DFT results

With harmonic transition-state theory on rev-vdW-DF2, we obtain for *SiHOH → *OH + *SiH on the Si-terminated (112) facet of tetragonal-phase MoSi₂ (remark: this method missed its lab check on barriers) a log10 of the forward rate constant in s⁻¹ (200 °C) of 8.6, a log10 of the forward rate constant in s⁻¹ (300 °C) of 9.2 and a log10 of the forward rate constant in s⁻¹ (400 °C) of 9.7.

Calculations on a Ga atom (bonded to 4 O; 2.61 Å from the defect) at an O vacancy holding one H (charge +1; as H on metal; the missing O was bonded to 3 Ga; nearest metals Ga at 1.8 Å, Ga at 1.8 Å, Ga at 2.6 Å, Ga at 3.1 Å and Ga at 3.4 Å) in amorphous-phase Ga₂O₃ with r²SCAN (remark: not checked against measurements; a learned potential made the glass; without the cell's charged background, about 0.2 eV higher per unit of positive charge; with the core hole its sign may differ) yield an initial-state Ga 1s binding-energy shift (relative to its element's mean in the defect-free film) of 0.67 eV and an initial-state Ga 1s binding-energy shift (relative to the same atom without the defect) of 0.48 eV.

Calculations on the mean line of the regular Si atoms inside the Si in a stack of Si₃N₄-on-silicon system with (111) substrate orientation with PBEsol ΔSCF on HSE06 geometries (remark: one small model of the interface) yield a core-level Si 2p binding energy (from the valence band maximum of Si, calibrated to one measured line) of 99.62 eV.

Calculations on the reaction Ni(CH2CHCH2)(Cp)* → Ni(CH2CCH2)(Cp)* + H* on Ni-terminated δ-Ni2Si(100) (axes b < a < c) with RPBE//rev-vdW-DF2 (remark: the barrier may be too low, as DFT didn't follow the whole path; DFT didn't follow the whole path) yield an activation barrier from the adsorbed reactant of 1.68 eV and an energy of the transition state relative to the gas-phase reactant of 0.39 eV.

Calculations on an isolated pair of neutral Zr and Au atoms (lowest electronic state found, head-on collision, by centre-of-mass energy) with scalar-relativistic r²SCAN (remark: not checked against measurements; r2SCAN's free Zr atom has a configuration that isn't the lowest in CCSD(T)) yield a distance of closest approach (at 1 eV) of 1.934 Å, a distance of closest approach (at 3 eV) of 1.852 Å, a distance of closest approach (at 10 eV) of 1.679 Å, a distance of closest approach (at 30 eV) of 1.462 Å and a distance of closest approach (at 100 eV) of 1.199 Å.

Calculations on the reaction Hf(NO3)4 → HfN4O12* (with its ring open) at a full inhibitor layer of acetic acid (bound by AcOH → C2H3O2* + ½ H2; 7.4 per nm²), less one molecule per cell, on clean W(110) surface (surface cell area 1.48 nm²) with r²SCAN+rVV10 (remark: not checked against measurements; the inhibitors move aside, over an unknown barrier) yield a reaction energy (from the separated reactants to the adsorbed products) of -2.59 eV.

Calculations on gaseous Ti(NEt2)2⁻ (doublet, anion of: bis(diethylamido)titanium) with ωB97X-D3(BJ) yield a Hirshfeld charge on the Ti atom of -0.09 e, a Hirshfeld charge on each diethylamido ligand of -0.46 e, a Hirshfeld spin population on the Ti atom of 1.11 and a Hirshfeld spin population on each diethylamido ligand of -0.06.

With r²SCAN, we obtain for oxygen at the coincidence interface of iridium (111) with silicon-terminated 3C-SiC(111) (energetically preferred interstitial site, solute coverage of one atom per 0.77 nm², surface unit cells matched 4:3, relative rotation 30°, 1.9% and 1.9% strain on SiC) (remark: not checked against measurements; an idealized interface, with no sites tried inside the SiC) a segregation energy from a substitutional site in bulk Ir (negative if bound) of -2.44 eV.